DFT results

At the PET-MAD-S 1.6 (machine-learned potential) level, Y2ZnSi (Amm2) shows a min. optical phonon freq. at Γ (imag. as negative) of 117.5 cm⁻¹.
At the HSE06 hybrid DFT level, Hf2Ge (I4/mcm) (-2% biaxial strain in the (001) plane) shows a min. optical phonon freq. at Γ (imag. as negative) of 90.48 cm⁻¹.
At the HSE06 hybrid DFT level, hexagonal TaRhCo (P6_3/mmc) shows a min. optical phonon freq. at Γ (imag. as negative) of 74.31 cm⁻¹.
At the DFT (PBEsol) level, InB3Sb4 (P-4m2) shows a min. optical phonon freq. at Γ (imag. as negative) of 21.68 cm⁻¹.
At the WC level, Cs2ScCl5 (P4/mmm) shows a min. optical phonon freq. at Γ (imag. as negative) of 42.38 cm⁻¹.
According to r2SCAN meta-GGA, hexagonal ZrPt2Ga (P6_3/mmc) has a min. optical phonon freq. at Γ (imag. as negative) of 62.63 cm⁻¹.
At the r2SCAN meta-GGA level, orthorhombic Li5NBr2 (Immm) (P = 12 GPa) shows a min. optical phonon freq. at Γ (imag. as negative) of 106.1 cm⁻¹, an ε∞ (isotropic average) of 3.845 and a long-wavelength index of refraction (isotropic average) of 1.961.
At the DFT (PBEsol) level, monoclinic SrCaZnS3 (C2/c) shows a min. optical phonon freq. at Γ (imag. as negative) of -139.1 cm⁻¹, an ε∞ (isotropic average) of 6.363 and a long-wavelength index of refraction (isotropic average) of 2.522.
According to MACE-MPA-0 (machine-learned potential), orthorhombic Ti2NbGe2Si4 (C222) has a min. optical phonon freq. at Γ (imag. as negative) of 145.2 cm⁻¹.
According to PET-OMAD-S (machine-learned potential), SrZrCu2Zn2 (P-3m1) has a min. optical phonon freq. at Γ (imag. as negative) of 65.66 cm⁻¹.
At the PET-OMAD-S (machine-learned potential) level, trigonal Mg2Be2SSe3 (P3m1) shows a min. optical phonon freq. at Γ (imag. as negative) of 35.29 cm⁻¹.
At the optB88-vdW level, orthorhombic IrSi2 (Pnnm) shows a min. optical phonon freq. at Γ (imag. as negative) of 59.71 cm⁻¹.